Computed values

At the ωB97X-D3(BJ) level, the gas-phase abstraction Ru(CH2CHCHCH2)(PhEt) + OH → Ru(cyclo[C(CH2CH2)CHCHCHCHCH])(CH2CHCHCH2) + H2O (PhEt: ethylbenzene) shows a d(C-H) for the reacting bond of reactant 1 of 1.10 Å, a first-reactant Mayer bond order for the C–H bond that undergoes reaction of 0.97, a Hirshfeld charge q_Ru in reactant 1 of 0.32 e and a Hirshfeld atomic charge of the carbon at the reaction centre in the first reactant of -0.12 e. According to ωB97X-D3(BJ), the gas-phase reaction Si(OCH3)3(CH2CH2CH3) + Si(O)(OSiH3)3 → Si(OCH2)(OCH3)2(CH2CH2CH3) + Si(OH)(OSiH3)3 (second reactant: a molecular model of a non-bridging oxygen, which is an Si-O radical; surface modeled: silica) has a d(C-H) for the reacting bond of reactant 1 of 1.10 Å, a first-reactant Mayer bond order for the C–H bond that undergoes reaction of 0.98 and a Hirshfeld atomic charge of the carbon at the reaction centre in the first reactant of -0.03 e. At the ωB97X-D3(BJ) level, gaseous CH4 (name: methane) shows a r(C-H) (center to ligand) of 1.091 Å and a hydrogen–carbon–hydrogen angle of 109 °. According to ωB97X-D3(BJ), the transition state of the gas-phase abstraction Ni(tmeda)Cl2 + H → Ni(CH3N(CH3)CH2CHN(CH3)CH3)Cl2 + H2 (doublet path; tmeda: tetramethylethylenediamine) (remark: spin-contaminated) has a distance between the C and H atoms of the bond being broken of 1.95 Å, a MBO of the breaking C–H bond of 0.20, a forming H-H bond distance of 0.82 Å and a H-H Mayer bond order (forming bond) of 0.69.